beta-gallium oxide, Ge–vacancy defect pair (Ge_Ga–V_Ga), charge 0, spin 1, on the Ga site with 4 O at a mean 1.84 Å and the Ga site with 4 O at a mean 1.84 Å, about C2h symmetry, nucleus: Ga with 6 O at 1.92 to 2.08 Å, 1.98 Å from the atom with the most spin, mean of 4 alike by DD-PBE0 on HSE06 geometries (remark: the isotropic part lacks core polarization) -> ⁶⁹Ga isotropic hyperfine coupling -42.5 MHz, Ga-69 dipolar hyperfine constant A_dip (A∥ = A_iso + 2A_dip) -0.25 MHz
IGZO (P2/m, #10), F–H defect pair (Fᵢ–Hᵢ), Ga and Zn ordered in rows, charge +1, spin 1/2, about C1 symmetry, nucleus: Ga with 5 O at 1.88 to 2.07 Å, 1.91 Å from the atom with the most spin by r²SCAN on HSE06 geometries (remark: a lower, rearranged state exists; the isotropic part lacks core polarization; in a test radical the isotropic part was over 25% off the all-electron value) -> ⁶⁹Ga isotropic hyperfine coupling -85.2 MHz, Ga-69 dipolar hyperfine constant A_dip (A∥ = A_iso + 2A_dip) -2.10 MHz